Relaxed structures from a DFT study of Ru on Si's site at the 30° Shockley partial in Si (Fd-3m)

They can include metastable forms and reference structures, such as a clean host or a free molecule. Learned potentials proposed many of the starting structures, and made any amorphous part.

The defect in the dipole's cell (RuSi575), relaxed in r2SCAN:
576
Lattice="20.5541 -18.8822 0.9265 19.5229 18.8822 -0.7957 0 0 15.3992" pbc="T T T"
Si 11.991 9.03 -0.318
Si 27.569 9.825 -0.264
Si 16.501 5.887 -0.152
Si 25.384 6.67 -0.176
Si 25.364 9.019 -0.184
Si 14.232 9.81 -0.202
Si 14.258 12.177 -0.181
Si 16.551 3.531 -0.086
Si 23.228 3.529 -0.072
Si 23.174 5.882 -0.125
Si 18.726 6.667 -0.124
Si 18.707 9.023 -0.138
Si 20.931 9.806 -0.134
Si 20.939 12.163 -0.105
Si 23.159 12.949 -0.131
Si 16.501 12.953 -0.115
Si 23.193 15.305 -0.066
Si 21.02 2.74 -0.047
Si 16.558 15.312 -0.042
Si 18.801 16.106 -0.017
Si 12.38 -0.411 0.14
Si 18.915 -0.398 0.081
Si 14.552 0.389 0.067
Si 21.12 0.386 0.06
Si 12.423 -2.779 0.266
Si 25.759 -2.746 0.252
Si 28.088 -6.659 0.403
Si 10.289 -6.035 0.436
Si 10.284 -3.727 0.436
Si 30.329 -3.443 0.444
Si 30.323 -5.835 0.503
Si 8.049 -6.726 0.556
Si 5.877 -2.773 0.671
Si 32.599 -2.716 0.829
Si 5.951 -0.391 0.849
Si 3.786 0.411 0.941
Si 39.551 -0.408 1.067
Si 37.36 0.397 1.12
Si 4.062 2.766 1.163
Si 6.331 3.531 1.244
Si 32.82 -0.375 1.282
Si 6.374 5.896 1.32
Si 33.116 3.609 1.434
Si 33.135 5.947 1.48
Si 8.624 6.648 1.518
Si 28.702 6.718 1.609
Si 28.691 9.056 1.633
Si 10.873 9.841 1.58
Si 9.185 -0.624 1.717
Si 10.949 2.694 1.68
Si 30.907 2.875 1.652
Si 13.136 5.88 1.68
Si 26.507 5.896 1.738
Si 15.357 9.03 1.736
Si 13.174 3.516 1.761
Si 26.55 3.543 1.788
Si 19.843 5.88 1.81
Si 15.367 6.667 1.758
Si 22.061 6.663 1.801
Si 22.039 9.016 1.788
Si 17.59 9.809 1.783
Si 24.255 9.799 1.751
Si 24.254 12.148 1.775
Si 17.607 12.169 1.813
Si 19.837 12.953 1.829
Si 28.83 -0.378 1.943
Si 24.48 0.39 1.938
Si 17.68 2.743 1.862
Si 24.351 2.744 1.852
Si 19.898 3.525 1.867
Si 19.886 15.31 1.901
Si 22.112 16.106 1.883
Si 15.597 -0.4 2.041
Si 22.274 -0.401 1.976
Si 11.246 0.368 2.036
Si 17.802 0.391 2.003
Si 17.964 -16.116 2.096
Si 20.189 -15.319 2.078
Si 20.179 -3.535 2.111
Si 15.726 -2.753 2.127
Si 22.396 -2.754 2.117
Si 20.239 -12.962 2.151
Si 15.823 -12.157 2.205
Si 22.468 -12.177 2.168
Si 15.823 -9.808 2.23
Si 22.486 -9.818 2.2
Si 18.039 -9.026 2.192
Si 24.717 -9.039 2.247
Si 18.017 -6.673 2.18
Si 24.708 -6.677 2.223
Si 13.572 -5.906 2.243
Si 20.234 -5.889 2.169
Si 13.528 -3.553 2.192
Si 26.903 -3.527 2.219
Si 26.94 -5.89 2.301
Si 9.17 -2.884 2.328
Si 29.126 -2.704 2.3
Si 30.891 0.615 2.263
Si 29.196 -9.851 2.404
Si 11.391 -9.064 2.35
Si 11.376 -6.727 2.371
Si 31.45 -6.658 2.462
Si 6.943 -5.956 2.5
Si 6.961 -3.617 2.546
Si 33.699 -5.905 2.661
Si 33.744 -3.54 2.737
Si 7.256 0.366 2.697
Si 36.012 -2.774 2.817
Si 2.716 -0.407 2.859
Si 0.525 0.398 2.912
Si 36.289 -0.419 3.039
Si 34.125 0.383 3.131
Si 7.477 2.707 3.151
Si 34.199 2.764 3.309
Si 32.03 6.717 3.425
Si 9.747 3.433 3.536
Si 29.793 3.718 3.544
Si 9.752 5.825 3.477
Si 29.789 6.026 3.545
Si 11.992 9.03 3.532
Si 11.987 6.649 3.577
Si 14.231 9.814 3.65
Si 27.584 9.81 3.585
Si 14.318 2.736 3.728
Si 27.655 2.769 3.714
Si 16.495 5.883 3.699
Si 23.183 5.881 3.723
Si 18.721 6.665 3.727
Si 25.394 6.673 3.671
Si 18.707 9.022 3.711
Si 25.37 9.023 3.665
Si 20.931 9.807 3.715
Si 14.252 12.183 3.675
Si 20.945 12.164 3.743
Si 16.495 12.954 3.741
Si 23.168 12.95 3.716
Si 27.697 0.401 3.84
Si 21.028 2.741 3.801
Si 16.544 3.525 3.766
Si 23.236 3.527 3.775
Si 16.547 15.314 3.818
Si 23.215 15.309 3.78
Si 18.787 16.106 3.84
Si 18.957 -0.396 3.918
Si 25.525 -0.399 3.913
Si 14.439 0.386 3.948
Si 21.162 0.387 3.898
Si 21.275 -16.116 3.996
Si 16.883 -15.314 4.045
Si 23.516 -15.32 4.023
Si 19.057 -2.751 4.026
Si 12.226 -0.429 4.046
Si 16.919 -12.958 4.111
Si 23.573 -12.959 4.097
Si 19.138 -12.172 4.086
Si 19.145 -9.816 4.112
Si 21.363 -9.029 4.127
Si 21.349 -6.675 4.102
Si 16.904 -5.891 4.105
Si 23.575 -5.899 4.132
Si 16.849 -3.539 4.051
Si 23.525 -3.543 4.065
Si 12.416 -2.775 4.123
Si 25.745 -2.747 4.106
Si 25.815 -12.186 4.163
Si 12.514 -9.834 4.247
Si 25.836 -9.82 4.187
Si 14.721 -9.028 4.167
Si 14.694 -6.679 4.156
Si 28.079 -9.039 4.303
Si 28.092 -6.66 4.252
Si 10.245 -5.915 4.293
Si 30.331 -5.841 4.349
Si 10.225 -3.554 4.3
Si 30.344 -3.452 4.287
Si 8.046 -6.726 4.407
Si 5.918 -2.792 4.513
Si 6.131 -0.43 4.636
Si 32.628 -2.734 4.658
Si 3.923 0.392 4.744
Si 30.935 0.612 4.719
Si 32.986 -0.403 5.029
Si 39.491 -0.407 4.957
Si 37.298 0.396 5.023
Si 4.082 2.756 5.001
Si 6.345 3.52 5.076
Si 6.384 5.888 5.161
Si 33.135 3.614 5.255
Si 33.143 5.951 5.326
Si 30.934 2.865 5.374
Si 8.63 6.646 5.363
Si 10.874 9.843 5.429
Si 10.922 2.68 5.545
Si 13.126 5.869 5.533
Si 28.698 6.722 5.508
Si 28.69 9.058 5.506
Si 13.158 3.501 5.615
Si 26.543 3.546 5.639
Si 26.501 5.899 5.595
Si 15.361 6.66 5.608
Si 22.063 6.663 5.646
Si 15.355 9.024 5.584
Si 22.038 9.015 5.636
Si 17.589 9.804 5.632
Si 24.254 9.797 5.6
Si 24.25 12.145 5.63
Si 28.987 -0.358 5.693
Si 17.685 2.744 5.708
Si 24.345 2.744 5.71
Si 19.901 3.526 5.714
Si 19.846 5.881 5.657
Si 17.611 12.164 5.659
Si 19.841 12.951 5.676
Si 19.894 15.309 5.744
Si 22.122 16.107 5.724
Si 15.632 -0.401 5.846
Si 17.829 0.391 5.823
Si 24.444 0.389 5.833
Si 20.181 -15.319 5.935
Si 22.248 -0.404 5.856
Si 17.954 -16.117 5.956
Si 20.236 -12.963 6.004
Si 22.46 -12.17 6.028
Si 18.055 -9.02 6.044
Si 18.014 -6.671 6.032
Si 20.231 -5.898 6.022
Si 13.535 -3.556 6.041
Si 20.176 -3.539 5.965
Si 15.732 -2.754 5.969
Si 22.391 -2.758 5.971
Si 11.089 0.348 5.987
Si 15.83 -12.153 6.05
Si 15.832 -9.806 6.085
Si 22.464 -9.799 6.084
Si 24.714 -9.028 6.109
Si 24.717 -6.669 6.071
Si 13.577 -5.909 6.085
Si 26.95 -5.879 6.146
Si 26.918 -3.511 6.064
Si 29.154 -2.69 6.135
Si 11.391 -9.067 6.175
Si 11.38 -6.731 6.173
Si 29.201 -9.853 6.252
Si 31.445 -6.657 6.317
Si 9.143 -2.874 6.306
Si 6.936 -5.959 6.355
Si 6.943 -3.622 6.425
Si 33.691 -5.898 6.52
Si 33.73 -3.53 6.603
Si 35.993 -2.765 6.677
Si 2.777 -0.405 6.656
Si 0.584 0.399 6.721
Si 7.09 0.394 6.651
Si 36.152 -0.402 6.934
Si 9.141 -0.621 6.961
Si 33.945 0.421 7.043
Si 7.447 2.724 7.021
Si 34.16 2.784 7.166
Si 9.745 5.83 7.331
Si 32.032 6.716 7.272
Si 9.732 3.442 7.392
Si 29.851 3.544 7.38
Si 29.832 5.905 7.387
Si 11.984 6.65 7.428
Si 11.992 9.03 7.381
Si 27.568 9.825 7.435
Si 16.5 5.888 7.548
Si 25.384 6.67 7.524
Si 25.363 9.019 7.515
Si 14.232 9.81 7.497
Si 14.258 12.177 7.519
Si 27.849 0.417 7.633
Si 14.331 2.736 7.574
Si 27.66 2.763 7.557
Si 16.551 3.531 7.614
Si 23.227 3.529 7.627
Si 23.173 5.882 7.574
Si 18.726 6.667 7.576
Si 18.707 9.023 7.561
Si 20.931 9.806 7.566
Si 20.939 12.163 7.595
Si 23.159 12.949 7.568
Si 16.501 12.953 7.584
Si 23.193 15.305 7.634
Si 25.635 -0.399 7.731
Si 21.02 2.739 7.652
Si 16.559 15.312 7.658
Si 18.801 16.106 7.683
Si 21.288 -16.115 7.839
Si 12.38 -0.411 7.84
Si 18.916 -0.4 7.78
Si 14.552 0.389 7.767
Si 21.12 0.385 7.76
Si 16.864 -15.316 7.9
Si 23.529 -15.324 7.86
Si 23.582 -12.965 7.937
Si 19.141 -12.169 7.935
Si 21.354 -6.718 7.949
Si 16.841 -3.538 7.904
Si 23.528 -3.543 7.913
Si 19.05 -2.754 7.878
Si 16.912 -12.956 7.963
Si 25.823 -12.192 8.005
Si 19.191 -9.802 7.966
Si 25.847 -9.824 8.032
Si 14.712 -9.032 8.016
Ru 21.372 -9.03 7.969
Si 14.684 -6.682 8.009
Si 16.895 -5.892 7.957
Si 23.583 -5.909 7.982
Si 12.423 -2.779 7.965
Si 25.756 -2.752 7.952
Si 12.497 -9.819 8.095
Si 28.084 -9.041 8.149
Si 28.087 -6.66 8.103
Si 10.289 -6.035 8.135
Si 10.284 -3.727 8.136
Si 30.328 -3.443 8.143
Si 30.323 -5.835 8.203
Si 8.049 -6.726 8.255
Si 5.877 -2.773 8.371
Si 32.599 -2.716 8.528
Si 5.951 -0.392 8.549
Si 3.786 0.41 8.641
Si 39.551 -0.408 8.767
Si 37.36 0.397 8.819
Si 4.063 2.765 8.861
Si 6.332 3.531 8.943
Si 32.82 -0.375 8.982
Si 6.376 5.895 9.018
Si 33.116 3.609 9.133
Si 33.136 5.948 9.179
Si 8.626 6.648 9.218
Si 28.702 6.717 9.308
Si 28.69 9.055 9.331
Si 10.876 9.841 9.279
Si 9.185 -0.624 9.417
Si 10.95 2.694 9.38
Si 30.907 2.875 9.351
Si 13.136 5.88 9.38
Si 26.506 5.895 9.437
Si 15.357 9.03 9.436
Si 13.174 3.516 9.461
Si 26.549 3.542 9.487
Si 19.843 5.88 9.51
Si 15.367 6.668 9.458
Si 22.061 6.663 9.5
Si 22.039 9.016 9.487
Si 17.59 9.809 9.483
Si 24.255 9.799 9.45
Si 24.254 12.148 9.475
Si 17.607 12.169 9.512
Si 19.837 12.953 9.529
Si 28.831 -0.377 9.643
Si 24.479 0.388 9.638
Si 17.681 2.742 9.561
Si 24.351 2.743 9.551
Si 19.898 3.525 9.567
Si 19.886 15.31 9.601
Si 22.112 16.107 9.583
Si 15.597 -0.4 9.741
Si 22.274 -0.404 9.675
Si 11.246 0.367 9.736
Si 17.803 0.389 9.702
Si 17.963 -16.116 9.795
Si 20.188 -15.32 9.778
Si 20.237 -12.964 9.849
Si 20.181 -3.542 9.808
Si 15.726 -2.754 9.827
Si 22.396 -2.758 9.817
Si 15.825 -12.156 9.903
Si 22.46 -12.174 9.852
Si 15.828 -9.808 9.928
Si 22.468 -9.801 9.859
Si 18.05 -9.022 9.891
Si 24.716 -9.039 9.939
Si 18.015 -6.672 9.88
Si 24.711 -6.679 9.923
Si 13.572 -5.906 9.942
Si 20.234 -5.904 9.869
Si 13.528 -3.553 9.892
Si 26.903 -3.527 9.918
Si 11.39 -9.065 10.048
Si 26.941 -5.89 10.001
Si 9.17 -2.884 10.027
Si 29.126 -2.704 9.999
Si 30.891 0.615 9.962
Si 29.201 -9.851 10.102
Si 11.376 -6.727 10.071
Si 31.45 -6.658 10.162
Si 6.943 -5.956 10.2
Si 6.961 -3.617 10.246
Si 33.699 -5.904 10.361
Si 33.744 -3.54 10.436
Si 7.256 0.366 10.397
Si 36.012 -2.773 10.516
Si 2.715 -0.406 10.559
Si 0.525 0.399 10.611
Si 36.289 -0.419 10.738
Si 34.125 0.383 10.83
Si 7.477 2.707 10.85
Si 34.199 2.764 11.008
Si 32.029 6.717 11.124
Si 9.747 3.433 11.236
Si 29.793 3.718 11.243
Si 9.752 5.825 11.177
Si 29.789 6.026 11.244
Si 11.993 9.031 11.232
Si 11.988 6.649 11.277
Si 14.231 9.814 11.35
Si 27.583 9.81 11.284
Si 14.318 2.736 11.427
Si 27.654 2.769 11.414
Si 16.495 5.883 11.399
Si 23.183 5.881 11.422
Si 18.721 6.665 11.427
Si 25.394 6.673 11.371
Si 18.706 9.022 11.41
Si 25.369 9.023 11.364
Si 20.931 9.807 11.415
Si 14.252 12.184 11.374
Si 20.945 12.164 11.442
Si 16.495 12.954 11.44
Si 23.168 12.95 11.416
Si 27.697 0.401 11.539
Si 21.028 2.74 11.5
Si 16.544 3.525 11.466
Si 23.236 3.527 11.475
Si 16.547 15.314 11.517
Si 23.215 15.309 11.479
Si 18.787 16.107 11.539
Si 18.958 -0.399 11.616
Si 25.525 -0.4 11.612
Si 14.439 0.386 11.648
Si 21.162 0.386 11.598
Si 21.274 -16.115 11.695
Si 16.883 -15.314 11.744
Si 23.514 -15.316 11.716
Si 19.058 -2.755 11.725
Si 12.226 -0.429 11.746
Si 16.918 -12.958 11.811
Si 23.572 -12.953 11.79
Si 19.137 -12.171 11.783
Si 19.145 -9.815 11.814
Si 21.363 -9.029 11.808
Si 21.351 -6.676 11.804
Si 16.903 -5.892 11.805
Si 23.577 -5.9 11.83
Si 16.849 -3.54 11.752
Si 23.526 -3.544 11.765
Si 12.416 -2.775 11.822
Si 25.745 -2.747 11.805
Si 25.816 -12.185 11.858
Si 12.512 -9.834 11.944
Si 25.842 -9.819 11.883
Si 14.717 -9.028 11.864
Si 14.694 -6.68 11.856
Si 28.084 -9.039 11.999
Si 28.093 -6.66 11.952
Si 10.245 -5.915 11.992
Si 30.331 -5.84 12.049
Si 10.225 -3.554 12
Si 30.344 -3.452 11.987
Si 8.046 -6.726 12.107
Si 5.917 -2.791 12.213
Si 6.13 -0.428 12.336
Si 32.628 -2.734 12.358
Si 3.922 0.395 12.443
Si 30.935 0.612 12.418
Si 32.986 -0.404 12.728
Si 39.491 -0.407 12.657
Si 37.298 0.396 12.722
Si 4.081 2.761 12.699
Si 6.345 3.521 12.775
Si 6.383 5.89 12.859
Si 33.133 3.613 12.954
Si 33.141 5.95 13.025
Si 30.933 2.864 13.073
Si 8.629 6.647 13.062
Si 10.874 9.843 13.129
Si 10.921 2.68 13.245
Si 13.126 5.869 13.233
Si 28.698 6.722 13.207
Si 28.689 9.058 13.205
Si 13.158 3.501 13.315
Si 26.543 3.546 13.338
Si 26.501 5.899 13.294
Si 15.361 6.66 13.308
Si 22.063 6.663 13.346
Si 15.355 9.024 13.284
Si 22.038 9.015 13.335
Si 17.589 9.804 13.332
Si 24.254 9.797 13.299
Si 24.25 12.145 13.329
Si 28.987 -0.358 13.392
Si 17.686 2.743 13.407
Si 24.346 2.744 13.41
Si 19.901 3.526 13.413
Si 19.846 5.881 13.357
Si 17.611 12.164 13.359
Si 19.841 12.952 13.375
Si 19.894 15.31 13.443
Si 22.123 16.108 13.423
Si 15.632 -0.401 13.545
Si 17.829 0.39 13.522
Si 24.444 0.39 13.533
Si 20.181 -15.318 13.635
Si 22.248 -0.403 13.555
Si 17.953 -16.116 13.655
Si 20.234 -12.96 13.702
Si 15.827 -12.154 13.749
Si 22.463 -12.171 13.717
Si 22.487 -9.813 13.743
Si 18.039 -9.025 13.743
Si 18.015 -6.673 13.732
Si 20.232 -5.891 13.722
Si 13.534 -3.556 13.74
Si 20.176 -3.537 13.664
Si 15.732 -2.754 13.669
Si 22.392 -2.756 13.67
Si 11.089 0.348 13.687
Si 15.824 -9.806 13.78
Si 24.719 -9.033 13.794
Si 24.715 -6.67 13.771
Si 13.577 -5.909 13.785
Si 26.95 -5.879 13.846
Si 26.918 -3.511 13.763
Si 29.154 -2.69 13.834
Si 11.39 -9.068 13.874
Si 11.38 -6.731 13.872
Si 29.201 -9.852 13.951
Si 31.446 -6.656 14.017
Si 9.143 -2.874 14.005
Si 6.936 -5.959 14.054
Si 6.943 -3.622 14.124
Si 33.691 -5.898 14.22
Si 33.73 -3.529 14.302
Si 35.993 -2.765 14.377
Si 2.777 -0.404 14.355
Si 0.584 0.399 14.421
Si 7.09 0.395 14.351
Si 36.152 -0.401 14.634
Si 9.141 -0.621 14.66
Si 33.945 0.421 14.743
Si 7.446 2.725 14.721
Si 34.158 2.783 14.866
Si 9.744 5.831 15.031
Si 32.031 6.717 14.972
Si 9.731 3.442 15.092
Si 29.852 3.545 15.079
Si 29.832 5.906 15.087
Si 11.983 6.65 15.128
Si 27.851 0.419 15.332
Si 14.331 2.736 15.273
Si 27.661 2.765 15.256
Si 25.638 -0.396 15.431
Si 21.288 -16.115 15.538
Si 16.861 -15.317 15.599
Si 23.528 -15.321 15.56
Si 23.58 -12.961 15.637
Si 19.131 -12.173 15.636
Si 16.841 -3.538 15.604
Si 23.532 -3.536 15.612
Si 19.049 -2.75 15.577
Si 16.909 -12.959 15.663
Si 25.822 -12.192 15.705
Si 19.146 -9.816 15.664
Si 25.843 -9.824 15.731
Si 14.708 -9.033 15.715
Si 21.368 -9.03 15.668
Si 14.684 -6.683 15.708
Si 21.355 -6.674 15.652
Si 16.895 -5.892 15.656
Si 23.582 -5.894 15.68
Si 12.495 -9.819 15.795
Si 28.082 -9.04 15.848
